First-principles data

compound & symmetry & case & theory & remark & result \\
\hline
HfZrO4 & Pc & Ga on Hf's site next to a vacancy of O, on the O site with 2 Hf + 1 Zr neighbours at a mean 2.11 Å, net spin 1 μB at charge 0 and 0 μB at charge -1 & HSE06 & one charge is never the lowest (negative U); one vibration describes it poorly; such barriers missed their lab check, and real ones can be far lower & classical barrier for electron capture at charge state 0 (configuration-coordinate diagram) 0.18 eV; electron capture barrier from Marcus theory (initial charge state 0) 0.06 eV \\
4H-SiC & P6$_3$mc & complex of a Ga substitutional on Si and a vanadium substitutional on Si, Si(h) and Si(k) sites, total magnetization 0 μ_B (q = 0) and 1 μ_B (q = -1) & r2SCAN & such barriers missed their lab check, and real ones can be far lower & classical barrier for electron capture at charge state 0 (configuration-coordinate diagram) 0.57 eV; electron capture barrier from Marcus theory (initial charge state 0) 0.56 eV; ΔE$_b$ for hole capture, q = -1 (classical, from potential energy curves along the configuration coordinate) 1.14 eV; activation barrier for capture of a hole at charge -1, Marcus model 1.02 eV \\